First-principles data

Compound, Symmetry, Case, Functional, Result
GaInAsBi, R3m, -, PET-MAD-S 1.6 (machine-learned potential), elastic stiffness constant C44 23.11 GPa; isotropic Poisson ratio (VRH) 0.268; longitudinal sound velocity vl (polycrystalline) 3.558 km s⁻¹; polycrystalline transverse sound velocity 2.003 km s⁻¹; elastic-constant Debye temperature TD 213.2 K
ordered Ge0.1Si0.9, R3m, (0001)-plane biaxial strain: -1.5%, GFN1-xTB (tight binding), calculated direct band gap 1.012 eV